At the r2SCAN+rVV10 with HSE06 band edges level, a magnesium aluminate (110) [Fd-3m]/Bi2Al4O9(100) [Pbam] heterostructure shows a barrier height for holes going from MgAl2O4 to Bi2Al4O9 of -1.37 eV and a barrier height for electrons going from Bi2Al4O9 to MgAl2O4 of 2.04 eV.

According to r2SCAN+rVV10 with HSE06 band edges, monolayer α-In2Se3 (tetrahedral In down) on MoSi2(110) (remark: the sheet didn't stay whole; this method failed a lab check: a barrier's change between two contacts, against spectra) has an electron barrier height of 0.255 eV and a hole barrier height of 1.282 eV.

At the r2SCAN+rVV10 level, osmium(0001)/zirconia(100) (polar orthorhombic hafnia structure) (remark: this method failed a lab check: a work of adhesion's change between two substrates) shows a work of interfacial separation per unit area of 1.77 J m-2, a work of adhesion (limited to the metal's work of cohesion) of 1.77 J m-2 and a contact angle of 121 deg.

At the r2SCAN+rVV10 level, TmAu(110) [Pm-3m]/indium(I) bromide (010) [Cmcm] shows a shortest distance across the interface of 2.80 Å and an interface dipole of 0.15 eV.

At the r2SCAN+rVV10 level, tantalum diboride (10-11) [P6/mmm]/barium zincate (10-10) [P3121] shows a shortest distance across the interface of 1.43 Å and an interface dipole of 0.64 eV.

At the r2SCAN with HSE06 band edges level, Mg on N-terminated diamond(001) (remark: this method failed its lab check) shows an electron barrier height of 3.31 eV and a hole barrier height of 1.98 eV.

At the r2SCAN+rVV10 level, copper(001)/zinc oxide (11−20) (wurtzite structure) (remark: this method failed a lab check: a work of adhesion's change between two substrates) shows a work of interfacial separation per unit area of 1.51 J m-2, a work of adhesion (limited to the metal's work of cohesion) of 1.51 J m-2 and a contact angle of 105 deg.

According to r2SCAN+rVV10, Pnma SrNbO3(010) on Pnma Ir3Si4(100) has an interface separation energy of 2.39 J m-2, a shortest distance across the interface of 1.67 Å and a contact potential across the interface of -2.87 eV.

According to r2SCAN+rVV10 with HSE06 band edges, the 2D heterostructure WSi2N4/antimonene (remark: this method failed a lab check: barrier for holes) has a barrier height for holes going from antimonene to WSi2N4 of 0.862 eV.

At the r2SCAN+rVV10 level, CuPd(110) on GeO2(110) (rutile structure) (remark: this method failed a lab check: a work of adhesion's change between two substrates) shows a work of interfacial separation per unit area of 1.37 J m-2, a work of adhesion (limited to the metal's work of cohesion) of 1.37 J m-2 and a contact angle of 107 deg.

According to r2SCAN+rVV10, Ti4O5(001) [I4/m]/InGaSb2(100) [P-4m2] [zincblende (110)] has a shortest distance across the interface of 2.62 Å and an interface dipole of -2.42 eV.

According to r2SCAN+rVV10 with HSE06 band edges, copper(001)/strontium hafnate (001) (orthorhombic perovskite structure) has an electron barrier height of 1.88 eV.

At the r²SCAN level, amorphous La0.6Al0.4O1.5 on 4H-SiC (remark: a learned potential made the glass) shows a volumetric mass density of the gate dielectric of 5.110 g cm⁻³ and an ε_inf (insulator) of 3.589.

According to r2SCAN+rVV10 with HSE06 band edges, a gallium nitride (110) [F-43m]/calcium metaborate (101) [Pbcn] heterostructure has a barrier height for holes going from GaN to CaB2O4 of 2.26 eV and a barrier height for electrons going from CaB2O4 to GaN of -1.95 eV.

At the HSE06 + SOC level, the Zn0.8125Cd0.1875S0.75Se0.25/Zn0.6875Mg0.3125Se heterojunction, strained to GaAs (001) shows a barrier height for electrons going from Zn0.8125Cd0.1875S0.75Se0.25 to Zn0.6875Mg0.3125Se of 0.161 eV, a barrier height for holes going from Zn0.8125Cd0.1875S0.75Se0.25 to Zn0.6875Mg0.3125Se of -0.127 eV, a theoretical band gap E_g of Zn0.8125Cd0.1875S0.75Se0.25 of 2.557 eV and a theoretical band gap E_g of Zn0.6875Mg0.3125Se of 2.591 eV.

According to r²SCAN, amorphous Al0.6B0.4O1.5 on a SiGe substrate (remark: a learned potential made the glass; this method failed its lab check) has a volumetric mass density of the gate dielectric of 2.361 g cm⁻³ and an ε_inf (insulator) of 2.344.

According to HSE06 + SOC, the Al0.8125Ga0.1875As/germanium heterojunction, strained to GaAs (110) (remark: this method failed a lab check: barrier for electrons) has a barrier height for electrons going from Al0.8125Ga0.1875As to Ge of -0.118 eV.

At the r²SCAN level, a Ru2Si contact on aluminum antimonide (110) shows an interfacial energy of 0.85 J m-2.

Experimentally, Pt on GaN has a Schottky barrier for electrons of 0.8 eV (film, n-type, unintentionally doped, approximate value, current-voltage). According to r2SCAN+rVV10 with HSE06 band edges, platinum(001)/gallium nitride (11−20) (wurtzite structure) has an electron barrier height of 1.60 eV.

According to r2SCAN+rVV10 with HSE06 band edges, a molybdenum disulfide (0001) [P63/mmc]/silver indium oxide (11-20) [R-3m] heterostructure has a barrier height for holes going from MoS2 to AgInO2 of -0.04 eV and a barrier height for electrons going from AgInO2 to MoS2 of -0.21 eV.

At the r2SCAN+rVV10 level, CuAu(101) on ZnTiO3(0001) (ilmenite structure) (remark: this method failed a lab check: a work of adhesion's change between two substrates) shows a work of interfacial separation per unit area of 1.11 J m-2, a work of adhesion (limited to the metal's work of cohesion) of 1.11 J m-2 and a contact angle of 102 deg.

At the HSE06 with r2SCAN's spin-orbit shift level, the 2D heterostructure In2Se3-tet/tin diselenide (remark: unreliable, as it has next to no gap) shows a theoretical band gap E_g of SnSe2 of 1.452 eV and a theoretical band gap E_g of In2Se3-tet of 1.504 eV.

According to dielectric-dependent PBE0, amorphous yttrium oxide on an InGaAs2 substrate (remark: a learned potential made the glass; this method failed its lab check) has a theoretical band gap of the dielectric of 5.464 eV.

According to r2SCAN+rVV10 with HSE06 band edges, a nickel oxide (100) [Fm-3m]/silicon(100) [Fd-3m] heterostructure has a barrier height for holes going from NiO to Si of -1.98 eV and a barrier height for electrons going from Si to NiO of 1.53 eV.